Calculated properties

formula & symmetry & system & theory & remark & result \\
\hline
trigonal Co4 Mo3 Sn2 & P$\bar{3}$m1, trigonal & +3.38% shear, axes [1$\bar{1}$00] and [0001] & SCAN+rVV10 & - & density of states within about 0.2 eV of the Fermi energy 0.497 states/eV per atom; spin polarization around the Fermi energy 34.73 %; maximum local spin moment 1.619 Bohr magnetons \\
Ag2Cr3TaS8 & R-3m & spins up-up-down & sX-LDA & - & net magnetic moment μ 0.21 μB/atom \\
tetragonal Cu2 Ga1 Mn1 & P4/mmm, tetragonal & - & MACE-MPA-0 (machine-learned potential) & not the ground state & minimum optical phonon frequency ω$_{min}$ at the Γ point (imaginary modes negative) 127.3 cm^-1 \\
La6In2N & Fm-3m & - & PBEsol & - & minimum optical phonon frequency ω$_{min}$ at the Γ point (imaginary modes negative) 29.82 cm^-1 \\
Cr4Cu2CN & Pmm2 & - & PBEsol & - & calculated energy gap 0.00 eV \\
monoclinic Hf1 Pt2 Se8 Sn1 & P2/m, monoclinic & (001) in-plane biaxial strain of -0.75% & r2SCAN+rVV10 & - & longest Sn bond length in the first coordination shell 2.691 Å; strain perpendicular to the (001) plane 0.888 % \\
tetragonal Co5 Nb1 Ni1 Ta1 & P4/mmm, tetragonal & - & r2SCAN & - & ΔE$_f$ -0.08 eV/atom \\
Ti2CoNiSi2 & R3m & - & PET-OMat-S (machine-learned potential) & - & isotropic shear modulus μ (Hill approximation) 40.74 GPa; isotropic Young's modulus in the Voigt–Reuss–Hill (VRH) scheme 111.5 GPa; single-crystal elastic constant C11 222.8 GPa; single-crystal elastic constant C12 86.39 GPa; single-crystal elastic constant C13 113.5 GPa; single-crystal elastic constant C33 196.5 GPa \\
tetragonal Bi2 Ge1 Te4 & I$\bar{4}$m2, tetragonal & - & PET-OMAD-S (machine-learned potential) & - & minimum optical phonon frequency ω$_{min}$ at the Γ point (imaginary modes negative) -86.27 cm^-1 \\
orthorhombic Ni4 Ta1 V3 & Pmm2, orthorhombic & - & PET-OMat-S (machine-learned potential) & - & volume 12.7 Å³/atom \\
orthorhombic Bi1 Ca2 I1 & Imma, orthorhombic & - & r2SCAN & - & harmonic average of the effective mass of holes over crystal directions 0.275 m0; energy relative to the R$\bar{3}$m ordering 34.59 meV atom⁻¹ \\
In2S3 & R-3c & - & PBEsol & - & average electron effective mass 0.07 m0 \\
Au4ZnCdO8 & F-43m & - & r2SCAN & doubtful: the cells may be in different spin or electronic states, so their differences needn't come from the stated change & density of states within about 0.4 eV of the Fermi energy 0.856 states/eV per atom \\
monoclinic Al2 As2 In3 Sb3 & Cm, monoclinic & (001) in-plane biaxial strain of -2% & r2SCAN & - & calculated energy gap 0.53 eV \\
trigonal Bi2 O6 Sr1 & P$\bar{3}$1m, trigonal & uniaxial strain ε = +1% along [11$\bar{2}$0] & evGW0@PBEsol & - & calculated E$_g$ (direct) 2.986 eV; median of the optical transition energies 8.863 eV \\
PdSn3 & Cmce & +3% biaxial strain in the (100) plane & mBEEF & - & density of states within about 0.4 eV of the Fermi energy 0.378 states/eV per atom \\